DFT results

## interstitial O in a stack of monoclinic HfO2(001) sandwiched between TiN(111) electrodes, in the electrode, 3.5 Å from interface 1, 6.3×10¹³ cm⁻²
GGA-PBEsol results
remark: one site in one model; the defect moves or rebonds away from this site; only metastable here
oxygen Bader charge: -1.40 e

## O_N in the TiN(001)/a-ZrO2/TiN(001) stack with 5.2 excess O per nm², depth in electrode 4.3 Å (from interface 1), coordination 6 Ti, sheet density 8.6×10¹³ cm⁻²
LAK results
remark: one site in one model
oxygen Bader charge: -1.48 e